A surface Al atom (bonded to 5 O; 0.4 Å below the surface's top heavy atom; one of 10 alike) of bare alpha-Al2O3 (1-102) was studied in PBEsol ΔSCF on r2SCAN+rVV10 geometries, where its core-level Al 2p3/2 binding-energy shift (relative to the substrate's own line) equals 0.40 eV. A surface Al atom (bonded to 6 Ru and 2 Al, and to O of the adsorbate; level with the adsorbate-free surface's top heavy atom; one of 3 alike) beside reacted O3 (split into 3 × O (on Al and Ru)) on RuAl(110) (clean surface) (surface coverage 1.00 nm⁻²) was studied in PBEsol ΔSCF on r2SCAN+rVV10 geometries (remark: its lab check passed, but had no case like this; other products may be lower), where its core-level Al 2p3/2 binding-energy shift (relative to the substrate's own line) equals 0.31 eV. Within r2SCAN ΔSCF on r2SCAN+rVV10 geometries, a surface Al atom (bonded to 3 N, and to N of the adsorbate; 0.1 Å below the adsorbate-free surface's top heavy atom) beside reacted SiMe3(NMe2) (split into C4H12NSi (on Al and N) and CH3 (on Al)) on AlN(10-10) (clean surface) (surface coverage 1.08 nm⁻²) (remark: its lab check passed, but had no case like this; other products may be lower) is found to have a core-level Al 2p3/2 binding-energy shift (relative to the substrate's own line) of 0.10 eV, an initial-state part of the Al 2p3/2 shift (relative to the substrate's own line) of -0.03 eV and a final-state (screening) part of the Al 2p3/2 shift (relative to the substrate's own line) of 0.13 eV. Within r2SCAN ΔSCF on r2SCAN+rVV10 geometries, a surface Al atom (bonded to 6 Ni and 4 Al, and to Ni of the adsorbate; level with the adsorbate-free surface's top heavy atom; one of 2 alike) beside intact adsorbed Ni(CO)4 on NiAl(110) (clean surface) (surface coverage 1.08 nm⁻²) (remark: its lab check passed, but had no case like this; partly dissociated, with a bond stretched by over 18%; at best metastable, as a reacted form is lower) is found to have a core-level Al 2p3/2 binding-energy shift (relative to the substrate's own line) of 0.17 eV, an initial-state part of the Al 2p3/2 shift (relative to the substrate's own line) of 0.40 eV and a final-state (screening) part of the Al 2p3/2 shift (relative to the substrate's own line) of -0.23 eV.